Computed values

Q: What does DFT (r2SCAN) give for O-vacancy defect near the interface of an amorphous La₂O₃ film on amorphous HfO₂ (3-coordinated site (all Hf) in amorphous HfO₂, 2.3 Å away from interface 1) (remark: one site in one model; shallow levels aren't counted; a lower structure may be missing)?
A: The lowest-formation-energy charge state with the Fermi level at the valence band edge of amorphous La₂O₃ is 2 e and the most stable charge state when E_F lies at the CBM of a-La₂O₃ is 0.00 e.

Task: estimate the HISS result for O vacancy decorated with 2 F atoms near the amorphous La₂O₃/amorphous SiO₂ interface (depth in a-La₂O₃ = 1.8 Å, relative to interface 1) (remark: one site in one model; shallow levels aren't counted; includes a wider rearrangement of the stack).
Answer: lowest-formation-energy charge state with the Fermi level at the valence band edge of amorphous La₂O₃ 2 e and most stable charge state when E_F lies at the CBM of a-La₂O₃ 0.00 e